DFT results

According to HSE06 ΔSCF on r²SCAN geometries, an O atom (neighbours Ga at 1.78 Å (which has 4 O), Ga at 1.86 Å (5 O); 2.41 Å from the defect) at an O vacancy (charge +2; the missing O was bonded to 3 Ga; nearest metals Ga at 1.9 Å, Ga at 2.2 Å, Ga at 2.8 Å, Ga at 3.0 Å and Ga at 3.3 Å) in amorphous In-Ga oxide (In:Ga = 1:5) (remark: not checked against measurements; a learned potential made the glass; includes a lasting rearrangement of the glass; without the cell's charged background, about 0.2 eV higher per unit of positive charge) has an O 1s XPS binding energy shift vs. the mean over O atoms in the defect-free film of -1.12 eV.
According to DD-PBE0 on HSE06 geometries, zirconium substituting for aluminum neighboring sulfur substituting for nitrogen in wurtzite aluminum nitride (charge -1, spin 1/2, about C1 symmetry, nucleus: Al with 3 N at 1.85 to 1.87 Å and 1 S at 2.18 Å, 3.77 Å from the atom with the most spin) (remark: the ground state is unsure) has a ²⁷Al CQ of 7.74 MHz and a Voronoi spin population of the atom of 0.013 electrons.
At the finite-field PBEsol level, those unreacted Si-H bonds that were held in place (9 per cell) around the step SbH3(g) → SbH2* + H* (at two bonded surface atoms (bare Si and bare Si)) on otherwise H-passivated (110) surface of Si (1.3 nm² cell) (remark: not checked against measurements; the product may have lower forms; each bond is taken as a local mode) shows a total IR intensity of their stretching modes after the reaction step (electric field normal to the surface) of 50 km/mol.
At the RPBE//r²SCAN+rVV10 level, the etch step *AlF2 + *O + HF(g) + H2O(g) → *AlF2-F + *O-H + H2O(g), where F is shared with Al (HF splitting its H-F bond over AlF2 and O, with H2O as the proton's relay) on a-Al2O3 with 7.2 F atoms/nm² (at a site with one Al that starts bonded to F at 1.65, F at 1.72, O at 1.79 and O at 1.82 Å, 1.11 nm² cell) (remark: not checked against measurements; one patch of a glass that a learned potential made; one site of one small amorphous model; other bonds change too; the surface is metastable, as it has a lower form) shows an energy of the separated products relative to the separated reactants of -0.50 eV, an E(separated products) − E(separated reactants) at the best site found of -1.47 eV and a reaction energy from separated reactants to adsorbed products of -0.66 eV.